Calculated properties

1. VTaC2 in C2/m, (100) surface, 19.4 Å film: r²SCAN+SOC workfunction 3.92 eV
2. Mo2Y2Ge2C(1 0 0) surface in #12, 4.6 Å slab: HSE06 workfunction 3.51 eV
3. intermetallic LuCuAl(10-10) surface in #189, 18.1 Å slab: r2SCAN workfunction 3.47 eV
4. intermetallic NiAu2, (001) surface slab, around 13 Å in thickness: r2SCAN (remark: doubtful) workfunction 4.89 eV
5. intermetallic AuSn2Bi(11-20) surface in #160, 4.3 Å slab: WC workfunction 4.50 eV
6. platinum antimonide (Pt3Sb2) in #72, (1 1 0)-oriented surface, 11.1 Å slab: r2SCAN workfunction 4.56 eV
7. Ca8Y in I4/mmm, (001) surface, 8.2 Å film: HSE06 workfunction 2.73 eV
8. Pd8Au2Te in C2/m, (100) surface, 20.6 Å film: BLYP workfunction 4.73 eV